Q: What does DFT-PBE give for monoclinic Cu4InGaAl2O8 (space group P2/m, #10)?
A: The average distance d_avg from In to the 6 nearest atoms is 2.152 angstrom and the average distance d_avg from Ga to the 6 nearest atoms is 2.042 angstrom.